Calculated properties

When H$_2$O$_2$* dissociation to OOH* and H* on the Ir(111) surface at a Cp precoverage of 1.9 nm⁻² (slab area 1.61 × 10⁻¹⁴ cm² per cell) is calculated with RPBE//rev-vdW-DF2 (remark: the layer has a lower arrangement that the search missed; the clean surface's cell may differ in width), the transition-state energy relative to that on the clean surface, both referenced to the gas phase is -0.08 eV. When an O atom (neighbours Ga at 1.83 Å (which has 4 O), Zn at 2.11 Å (5 O), In at 2.24 Å (6 O), In at 2.33 Å (6 O)) in a-InGaZnO$_4$ (cooling rate 3 K/ps) (defect-free, melt-quenched sample 6) is calculated with LAK ΔSCF on r²SCAN geometries (remark: not checked against measurements; a learned potential made the glass), the O 1s XPS binding energy shift vs. the mean over O atoms in the defect-free film is -0.04 eV. We ran PBEsol ΔSCF on r²SCAN+rVV10 geometries on a surface Mo atom (bonded to 10 Mo, and to 2 C of the adsorbate; 0.1 Å above the adsorbate-free surface's top heavy atom; one of 2 alike) beside intact adsorbed (benzene)(1,3-cyclohexadiene)ruthenium on adsorbate-free Mo (110) facet (adsorbed at a surface density of 0.89 × 10¹⁴ per cm²) (remark: its lab check passed, but had no case like this; partly dissociated, with a bond stretched by over 18%) and found that its Mo 3d5/2 binding energy (referenced to the Fermi level, calibrated to one measured line) is 227.67 eV and its ΔE$_B$(Mo 3d5/2) relative to the substrate line is -0.23 eV. When P substituting for Ni at the coincidence interface of Si-terminated NiSi2(111) with O-terminated α-quartz SiO2(0001) (substituting on the most compressed Ni site, one solute atom per 0.88 nm², matched at 7:4 surface cells, rotated by 19.1°, SiO2 strained by 2.4% and 2.4%) is calculated with DFT (r2SCAN) (remark: not checked against measurements; an idealized interface, with no sites tried inside the SiO2; the partner has distorted; may depend strongly on the coverage), the energy of the segregated solute minus that of the solute on a substitutional site in bulk NiSi$_2$ is -0.44 eV. We ran hybrid DFT (HSE06) on $\mathrm{Sc_{Hf}}$–$\mathrm{Cu_{i}}$ in baddeleyite-type HfO$_2$ (charge -1, spin 1/2, about C1 symmetry, nucleus: O with 4 Hf at 2.09 to 2.30 Å and 1 Cu at 2.27 Å, 2.27 Å from the atom with the most spin) (remark: this charge is never the stable one) and found that its p contribution to the site's PAW-sphere spin magnetisation is 0.046 electrons. We ran BEEF-vdW on rescaled rev-vdW-DF2 geometries on subsurface interstitial B under the Rh(100) surface (1.7 B atoms/nm², most stable site up to 2.15 Å deep) (remark: the same calculation in rev-vdW-DF2 missed its lab check on pure metals) and found that its absorption energy of B relative to BH$_3$(g) − 3/2 H$_2$(g) (negative = exothermic) is -1.22 eV and its energy with respect to surface-adsorbed B is 0.82 eV. When the recoil ejection of Br from the surface of initially clean Si(100)-p(2×2) (asymmetric dimers) with 3.4 Br/nm² added (1.18 nm² slab at 0 K, outermost Br launched along the outward normal, 1 bond to substrate Si) is calculated with RPBE on r²SCAN geometries (remark: the same calculation in r2SCAN missed its lab check on differences between elements' cohesive energies), the energy required to fully detach neutral Br without re-optimisation of any atomic positions is 3.25 eV. When Co(iPr-dad)2 adsorbed on Co/Si-terminated CoSi2(110) (iPr-dad: 1,4-diisopropyl-1,4-diazabutadiene) is calculated with r²SCAN+rVV10//rev-vdW-DF2 (remark: the same calculation in rev-vdW-DF2 missed its lab check on binding energies), the adsorption Gibbs free energy ΔG$_{ads}$(T, p) at T = 200 °C and p = 10 Pa, harmonic approximation is -0.07 eV, the adsorption Gibbs free energy ΔG$_{ads}$(T, p) at T = 300 °C and p = 10 Pa, harmonic approximation is 0.27 eV and the adsorption Gibbs free energy ΔG$_{ads}$(T, p) at T = 400 °C and p = 10 Pa, harmonic approximation is 0.60 eV. We ran r²SCAN on r²SCAN+rVV10 geometries on the adsorbed product of the step SiHMe3 → SiMe3* + H* on adsorbate-free Cu (111) facet (adsorbed at a surface density of 1.14 × 10¹⁴ per cm²) (remark: the product may have lower forms) and found that its surface work function in the presence of the adsorbate is 4.30 eV. When an ordered monolayer of the sulfonic acid C18H38O3S (R-SO3H → RSO3* + ½ H2, R = octadecyl) on Pt(111) (clean surface) (surface density 5 molecules per nm², 1 in each cell) is calculated with BEEF-vdW on rev-vdW-DF2 geometries (remark: this kind of calculation missed its lab check; such changes were mostly too negative; includes a rearrangement of the surface), the Φ$_{coated}$ − Φ$_{uncoated}$ is -2.21 eV. We ran transition-state theory with Eckart tunneling on ωB97M-V//ωB97X-D3(BJ) on the formation of RhH$_2$(SiCl$_3$)(CO)$_3$ from RhH(CO)$_3$ and SiHCl$_3$ by gas-phase oxidative addition (remark: this method missed its lab check on rates; overstated, as the saddle lies below the reactants; may be far slower at low pressure) and found that its log10 of the per-collision reaction probability at 100 °C in the high-pressure limit is -4.5, its log10 of the per-collision reaction probability at 200 °C in the high-pressure limit is -4.9, its log10 of the per-collision reaction probability at 300 °C in the high-pressure limit is -5.1 and its log10 of the per-collision reaction probability at 400 °C in the high-pressure limit is -5.3. When the reaction Ge-S + HCl → Ge-Cl + H-S of one molecule with one Ge-S bond in glassy GeS$_2$ (avg. over 3 typical bond sites) is calculated with PBE0-D3(BJ) on r²SCAN+rVV10 geometries (remark: barely checked against measurements; a learned potential made the glass; probably about 0.2 eV too low, to judge by coupled cluster on molecules; at some sites a higher saddle may lie on the way), the transition state energy E$_{TS}$ (referenced to the free gas and pristine glass) is 1.03 eV and the E$_{act}$ with respect to the molecule's most favorable state next to the bond is 1.24 eV. When the gas-phase ion-pair formation e⁻ + Hf(NiPr2)(OMe)3 → Hf(OMe)3⁻ + NiPr2⁺ (rearranged) + e⁻ is calculated with PBE0-D3(BJ)//ωB97X-D3(BJ) (remark: not checked against measurements), the 0 K thermochemical limit for the reaction is 8.17 eV. We ran rev-vdW-DF2 on the band of the symmetric C-H stretch of CH3 bonded to O (one mode per cell) at the reacting site after the step O-H* + SiMe3(OMe) → O-SiMe2(OMe)* + CH4 on amorphous SiO$_2$ surface carrying 4.1 × 10¹⁴ OH/cm² (computational cell 1.5 nm² in area) (remark: such values missed their lab check in r2SCAN+rVV10; one small patch, and a learned potential made the glass; the product may have lower forms) and found that its vibrational frequency in the harmonic approximation is 2936 cm⁻¹. When an O vacancy with added Cl near the interface of amorphous ZrO2 on amorphous Al2O3 (0.1 Å into the amorphous Al2O3 from interface 1) is calculated with HISS (remark: one site in one model; not checked against measurements), the E$_{bind}$ of Cl (isolated-atom reference, positive = stable against loss of the atom), same charge +1 with and without the atom is 4.41 eV, the E$_{bind}$ of Cl (isolated-atom reference, positive = stable against loss of the atom), same charge 0 with and without the atom is 3.40 eV, the E$_{bind}$ of Cl (isolated-atom reference, positive = stable against loss of the atom), same charge -1 with and without the atom is 2.95 eV and the energy gain on capture of a free Cl atom (positive if bound), Fermi level at the a-ZrO$_2$ conduction band minimum is 2.95 eV. We ran DFT-PBEsol on BaTiO$_3$ (perovskite, 8 f.u.) with Er-for-Ti substitution (×2) and O vacancy (×1) (most stable configuration found, fully relaxed cell, P1 symmetry) (remark: not checked against measurements; 4f levels left out) and found that its calculated band gap E$_g$ is 2.73 eV. We ran DFT (r2SCAN) on an O atom (bonded to 4 In; 2.78 Å from the defect) at an O vacancy holding one H (charge +1; as H on metal; the missing O was bonded to 4 In; nearest metals In at 2.0 Å, In at 2.4 Å, In at 2.5 Å, In at 2.7 Å and Zn at 3.1 Å) in amorphous indium-zinc oxide (5:1 In:Zn) (remark: not checked against measurements; a learned potential made the glass; without the cell's charged background, about 0.2 eV higher per unit of positive charge; with the core hole its sign may differ) and found that its initial-state O 1s core-level binding energy shift relative to the O average in the defect-free film is 0.30 eV and its O 1s BE shift (initial state only, same atom, defective minus pristine) is 0.02 eV. We ran rev-vdW-DF2 on an isolated Ge adatom on H-covered Ru(0001) (1 ML H, fcc sites) (remark: the same calculation in r2SCAN+rVV10 missed its lab check on barriers) and found that its ΔE$_{hop}$, easy direction is 0.872 eV. We ran DD-RSH-CAM on the point defect $\mathrm{Cu_{i}}$ in rhombohedral LaAlO$_3$ in R$\bar{3}$c (remark: a further charge may be stable; a lower state may be missing; this method missed its lab check) and found that its highest stable charge state is 3 e and its q$_{min}$ (lowest stable charge state) is 0.00 e. When Ge-O bond breaking in the cluster Ge(GeH$_3$)$_3$-OGeH$_3$, modelling the native oxide of germanium, by HF in aqueous solution (3 additional explicit H₂O, etchant at 1 mol L⁻¹, associative reaction path) is calculated with ωB97M-V/C-PCM//B3LYP-D4 (remark: this method missed its lab check; the change with temperature is unreliable; rough, as its top isn't a saddle), the lg(k/s⁻¹) per bond from Eyring theory at 80 °C and c(etchant) = 1 mol/L is -4.4. When an O atom (bonded to 2 Ga and 1 Zn at 1.80 to 1.99 Å) (the higher in coupling of 2 such) in amorphous gallium-zinc oxide (2:1 Ga:Zn) (defect-free, melt-quenched sample 3) is calculated with LAK on r²SCAN geometries (remark: such values missed their lab check; a learned potential made the glass), the ¹⁷O quadrupolar coupling constant C_Q is 5.33 MHz. When Gd:HfO$_2$ in the antipolar Pbca phase, 12.5 cation% Gd, with compensating V_O on 3.12% of O sites (0% biaxial strain relative to the polar phase's (111) plane, lowest-energy orientation for this phase, one Hf$_{28}$Gd$_4$O$_{62}$ SQS cell) is calculated with r²SCAN+rVV10 (remark: not checked against measurements), the pseudocubic short-axis length is 5.053 Å, the intermediate pseudocubic lattice parameter is 5.124 Å and the pseudocubic long-axis length is 5.234 Å. We ran r²SCAN+rVV10 on an O atom (in C5H7O2; bonded to C, and to In of the surface; one of 2 alike) of reacted acetylacetone (enol) (split into C5H7O2 (on In) and H (on O)) on fluorinated bixbyite In$_2$O$_3$(111) at a bridging F coverage of 3.4 nm⁻² (adsorbed at a surface density of 0.56 × 10¹⁴ per cm²) (remark: other products may be lower) and found that its r(O-C) is 1.28 Å, its O(adsorbate)-In(surface) bond distance is 2.21 Å and its vertical position with respect to the top non-H surface atom prior to adsorption is 0.2 Å. When Be-doped rock-salt SrO (4 Be replacing Sr in 16 formula units) (one quasirandom arrangement, vanishing stress tensor, sp. gr. P1, pseudocubic directions labeled so that a ≤ b ≤ c) is calculated with DFT (LDA) (remark: the same calculation in PBEsol on the r2SCAN+rVV10 structure missed its lab check), the optical dielectric constant along the a axis is 3.52, the ion-clamped dielectric constant along b is 3.58 and the optical permittivity ε$_∞$ along c is 3.51. We ran r²SCAN+rVV10 on an N atom (in C8H20N2OTa; bonded to 2 C and Ta) of the adsorbed product of the step O-Ta(NtBu)(NEt2)2* + H2O → O-Ta(NtBu)(NEt2)(OH)* + HNEt2 (earlier: Ta(NtBu)(NEt2)3 binds at O-H and loses NEt2 as HNEt2) on amorphous Ta2O5 with 4.7 OH per nm² (coverage 0.79 per nm²) (remark: one small patch, and a learned potential made the glass; the surface is metastable, as it has a lower form; the product may have lower forms) and found that its shortest N-C bond distance is 1.46 Å, its N-C bond length (max) is 1.47 Å, its r(N-Ta) is 1.95 Å and its vertical position with respect to the top non-H surface atom prior to adsorption is 0.9 Å. We ran hybrid DFT (HSE06) on F on O's site next to Ga on Al's site in α-Al2O3 in R-3c (in its lowest form at each charge) (remark: its two charges lie on unlike sites or axes; not checked against measurements) and found that its ε(+1/-1) − E$_{VBM}$ at ΔV/V = -1.5% (hydrostatic) is 6.700 eV, its ε(+1/-1) − E$_{VBM}$ at ΔV/V = +1.5% (hydrostatic) is 6.463 eV, its (+1/-1) charge transition level above the VBM at -2% biaxial strain in the (001) plane is 6.783 eV, its (+1/-1) charge transition level above the VBM at +2% biaxial strain in the (001) plane is 6.113 eV, its Fermi level above E$_V$ at which the stable charge state changes between +1 and -1, for the lowest-energy defect orientation at -1% strain under uniaxial stress along [100] is 6.625 eV and its Fermi level above E$_V$ at which the stable charge state changes between +1 and -1, for the lowest-energy defect orientation at +1% strain under uniaxial stress along [100] is 6.506 eV. We ran rev-vdW-DF2 on adsorbed SiBr$_4$ on the distorted bare c-TaN(100) surface (molecular adsorption, coverage 0.65 nm⁻²) (remark: partly dissociated, with a bond stretched by over 18%; the thin slab distorts; the surface is metastable, as it has a lower form; at best metastable, as a reacted form is lower in r2SCAN+rVV10) and found that its length of the shortest adsorbate-to-surface Br-Ta bond is 2.65 Å. We ran DFT (r2SCAN) on $\mathrm{B_{Si}}$–$\mathrm{La_{Hf}}$ in zircon-type HfSiO$_4$ (lowest-energy configuration for each charge state) (remark: not checked against measurements) and found that its relaxation volume ΔV$_{rel}$ of the 0 charge state is 12.0 Å3, its strain derivative of the formation energy in charge state 0 under tensile biaxial strain in the (001) plane is -165 meV/%, its lowest slope of formation energy vs. tensile strain among defect orientations, uniaxial stress along [100], charge 0 is -89 meV/% and its dE_f/dε for uniaxial stress ∥ [100] (ε > 0 in tension, q = 0, max. over orientations) is -68 meV/%. When the intermediate in the aqueous cleavage of the Si-N bond of Si(NHSiH3)(OH)2-NHSiH3 (a cluster model of silicon nitride) by H2PO4⁻ (3 further explicit waters, etchant at 1 mol/L, associative path; at this point: adduct) is calculated with B3LYP-D4/C-PCM, the r(Si–N_leaving) is 2.056 Å. When octafluorocyclobutane adsorbed on fluorinated monoclinic ZrO2(-111), with 18.0 F per nm² (molecular adsorption, coverage 0.75 nm⁻²) is calculated with HSE06-D3//r²SCAN+rVV10 (remark: not checked against measurements; the surface is metastable, as it has a lower form), the ΔE$_{ads}$ (negative means binding) is -0.36 eV. We ran r²SCAN with semicore states on a Ga atom (bonded to 4 O at 1.82 to 1.86 Å) (the lower in coupling of 2 such) in a-InGaZnO (In:Ga:Zn = 1:4:1) (defect-free, melt-quenched sample 7) (remark: such values missed their lab check; a learned potential made the glass) and found that its quadrupole interaction constant C_Q of the ⁷¹Ga nucleus is 5.1 MHz. We ran ωB97M-V/C-PCM//B3LYP-D4 on aqueous NH$_3$-assisted H$_2$O$_2$ oxidation of the Ge-H bond of GeH$_2$(GeH$_3$)-H, a cluster model for germanium (3 extra explicit H2O, preassociated etchant at 1 mol/L, concerted oxidation) (remark: this method missed its lab check; probably too high, as this functional overestimates saddles with a long O-O bond) and found that its Gibbs free energy of activation from the separated reactants, Ge–O and H–O forming, Ge–H and O–O breaking, H transferred, T = 25 °C is 179.0 kJ/mol.